Within r²SCAN with a full core hole, an O atom (neighbours Ga at 1.80 Å (which has 4 O), Zn at 1.94 Å (4 O), Zn at 1.95 Å (4 O)) in a-InGaZnO4 cooled at a rate of 3 × 10¹² K/s (pristine, quenched model 1, 1 eV broadening, energies calibrated against the measured ZnO peak) (remark: not checked against measurements; a learned potential made the glass) is found to have a peak cross-section of the O K-edge absorption (1st of 3 peaks) of 0.89 Mb, a peak cross-section of the O K-edge absorption (2nd of 3 peaks) of 1.04 Mb and a peak cross-section of the O K-edge absorption (3rd of 3 peaks) of 0.39 Mb.